First-principles data

| Formula | Symmetry | System | Method | avg. NN distance rNN [Å] | Geometric slab thickness excluding atomic radii [Å] | Shortest interatomic distance [Å] |
|---|---|---|---|---|---|---|
| ZrNbSi | Pnma | (010) surface, 5.4 Å film | DFT (r2SCAN) | 2.645 | 3.788 | 2.577 |
| (1 1 0) cubic MgScIrNi surface | #216 | 4.4 Å thin film | DFT (r2SCAN) | 2.523 | 2.569 | 2.454 |
| (0 0 1) scheelite lutetium phosphate surface | - | 8.2 Å thin film | hybrid DFT (HSE06) | 1.663 | 7.222 | 1.531 |
| CsCaBr3 | Cmcm | (100) surface, 6.4 Å film | hybrid DFT (HSE06) | 2.986 | 6.822 | 2.763 |
| (1 0 0) tetragonal Ga4P3Sb surface | #121 | 8.4 Å thin film | DFT (PBEsol) | 2.380 | 6.591 | 2.320 |
| (0 1 0) orthorhombic K2Ag2GeSe4 surface | #70 | 13.7 Å thin film | DFT (r2SCAN) | 2.604 | 13.19 | 2.349 |
| BaLaFeO4 | I4mm | (100) surface, 5.6 Å film | DFT (r2SCAN) | 2.100 | 4.207 | 1.895 |
| (11-20) rhombohedral Mg2Pd4AuBi surface | #166 | 9.1 Å thin film | DFT (r2SCAN) | 2.699 | 7.668 | 2.650 |
| (0 0 1) orthorhombic PdAu3In surface | #63 | 7.9 Å thin film | DFT (r2SCAN) | 2.810 | 6.164 | 2.674 |
| Sc2V2O7 | C2/m | (010) surface, 4.4 Å film | hybrid DFT (HSE06) | 1.832 | 3.073 | 1.747 |
| (10-10) hexagonal InAl2C surface | #194 | 5.4 Å thin film | DFT (PBEsol) | 2.177 | 6.686 | 2.005 |
| (10-11) hexagonal Pt2Te surface | #194 | 12.6 Å thin film | DFT (r2SCAN) | 2.629 | 11.18 | 2.534 |
| (1 0 0) tetragonal Ti2Co surface | #140 | 11.6 Å thin film | DFT (r2SCAN) | 2.423 | 10.45 | 2.334 |
| AgHg2AlS4 | I-42m | (100) surface, 5.8 Å film | hybrid DFT (HSE06) | 2.304 | 6.087 | 2.238 |
| (0 1 0) monoclinic Zr2CoGe2 surface | #12 | 7.9 Å thin film | DFT (r2SCAN) | 2.466 | 6.673 | 2.241 |
| PtCu5 | P2/m | (001) surface, 6.2 Å film | DFT (r2SCAN) | 2.536 | 4.241 | 2.524 |